r2SCAN gives Th3Re5Si5 (Amm2, #38) a mean atomic volume of 18.8 Å3/atom.